Simulation summary

Crystal, Case, Functional, Remark, Result
w-AlN, "pair made of a Zn-for-Al substitution and a Zn-for-Al substitution, spin-1/2 center with charge -1, near-Cs symmetry", DFT-HSE06, -, N↑ − N↓ summed over all Al atoms 0.00 electrons; N↑ − N↓ summed over all N atoms 0.93 electrons; N↑ − N↓ summed over all Zn atoms 0.07 electrons
corundum (Al2O3), "interstitial Ta, defect charge +2, electron spin 1/2, point symmetry close to C_i", DFT-HSE06, this charge is never the stable one, N↑ − N↓ summed over all Al atoms 0.05 electrons; N↑ − N↓ summed over all O atoms 0.28 electrons; N↑ − N↓ summed over all Ta atoms 0.68 electrons